DFT results

Formula & Space group & Method & Result \\
\hline
orthorhombic Cd$_2$ZnTe$_2$Se & Cmc2$_1$ & DD-RSH-CAM with spin-orbit coupling & computed smallest vertical gap relative to the band gap E$_g$, both from DD-RSH-CAM 0.00 eV \\
monoclinic Mo$_{13}$O$_{33}$ & C2 & DFT-r2SCAN & shear modulus μ 72 GPa; tensile modulus 190 GPa \\